DFT results

triclinic C11H14N3O5P in P-1, No. 2
functional: r²SCAN+rVV10
ΔHf: -0.33 eV atom⁻¹